| compound | space group | case | theory | remark | density of states within about 0.4 eV of the Fermi energy [states/eV per atom] |
|---|---|---|---|---|---|
| BaPdBiSb | P2₁/m, No. 11 | neutral vacancy on the Ba sublattice (V(Ba)), 32-site supercell | HISS | - | 0.325 |
| 1T-TiSe₂ | - | - | r2SCAN+D3(BJ)-ATM | doubtful: the average over energy may be far from the value at the Fermi level itself, and can even change the other way | 0.288 |